Task: estimate the HSE06 result for Co$_{8}$BC$_{3}$ (C2/m) (moments aligned ferromagnetically).
Answer: mean density of states in a window of roughly ±0.4 eV centred on E$_{F}$ 0.177 states/eV per atom, spin polarization near the Fermi level 4.13 % and highest spin magnetic moment among all atomic sites 1.128 μB

Q: What does PBEsol give for Co5NiSn6 (Cmmm)?
A: The mean density of states in a window of roughly ±0.4 eV centred on E$_{F}$ is 0.765 states/eV per atom, the spin polarization near the Fermi level is -29.37 % and the highest spin magnetic moment among all atomic sites is 0.613 μB.

Task: estimate the r2SCAN+D3(BJ) result for WV$_{3}$S$_{4}$Se$_{2}$Te$_{2}$ (P3m1).
Answer: mean density of states in a window of roughly ±0.4 eV centred on E$_{F}$ 0.268 states/eV per atom, spin polarization near the Fermi level -22.45 % and highest spin magnetic moment among all atomic sites 1.199 μB

Task: estimate the HSE06 result for TaHf$_{7}$N$_{4}$ (P3m1) (ε$_{biax}$ = -0.8% in the (0001) plane).
Answer: mean density of states in a window of roughly ±0.4 eV centred on E$_{F}$ 0.425 states/eV per atom, E$_{strained}$ − E$_{unstrained}$ 2.794 meV/atom and average in-plane stress (tensile positive) -3.642 GPa